With GGA-PBEsol, we obtain for monoclinic Se₂Sn₇Te₅ (C2/m) (+1.5% shear strain between [100] and [010]) an energy difference ΔE with respect to the unstrained lattice of 1.165 meV atom⁻¹ and a τ_shear of 0.839 GPa.